| Compound | Space group | Case | Functional | Remark | Result |
|---|---|---|---|---|---|
| CoMoAs2 | P63/mmc | (10-10) surface, 14.8 Å film | r2SCAN+rVV10 | doubtful: it includes the strain energy of another functional's geometry | γ_surf 1.97 J/m^2 |
| AlCo2Si2 | P-3m1 | Pt on the Al site (Pt_Al), substitution level 1/6 | BLYP | doubtful: it includes the strain energy of another functional's geometry | ΔE_sub 1.59 eV |
| Al2GaInP4 | I-42m | Sn on the Al site (Sn_Al), substitution level 1/16 | r²SCAN | - | a-axis length 5.590 Å; c-axis length 11.14 Å; average distance from the dopant site to its 4 nearest neighbors 2.519 Å; per-atom volume change ΔV/V0 0.560 % |
| NaCaClBr2 | Cmcm | - | SCAN0 | - | theoretical widest DOS gap near the Fermi level EF 6.589 eV; theoretical energy of the lowest unoccupied state relative to the highest occupied state 6.589 eV |
| Sr8AuAs5 | I-4 | neutral As vacancy (site 2 of 2), 28-atom cell, from the pure elements | TM | doubtful: it includes the strain energy of another functional's geometry | formation energy 3.14 eV |
| Ca2Pd2Cu4P5 | I4/mmm | neutral Pd vacancy, 26-atom cell | r²SCAN | - | mean radial displacement of the defect's first coordination shell (positive outward) -0.055 Å; maximum atomic displacement in the host lattice 0.065 Å |
| Ni3W | Pm-3n | - | r2SCAN+rVV10 | - | formation energy from the elements -0.02 eV/atom |
| NbS4Se4W3 | P-6m2 | neutral W antisite on the Se site (W_Se) (site 2 of 2), calculated in a cell of 36 atoms | GFN1-xTB (tight binding) | doubtful: it relaxed to a cell whose proportions differ from the given one's by over 8% | DOS near EF (about ±0.4 eV) 0.436 states/eV per atom |
| MoNb2V | Fm-3m | (110) surface plane, 8.9 Å thick film | r²SCAN | - | electron work function 4.55 eV |
| Ba3Pt3Sr | R-3 | (11-20) surface plane, 9.3 Å thick film | PBEsol | - | γ_surf 0.59 J/m^2 |
| TiAl2 | Cmmm | Li substituting for Al (site 1 of 3), 1 in 24 | r²SCAN | - | DOS near EF (about ±0.4 eV) 0.480 states/eV per atom |
| Ca5Mg4Y | P4/mmm | (110) surface plane, 10.9 Å thick film | r²SCAN | - | γ_surf 0.59 J/m^2 |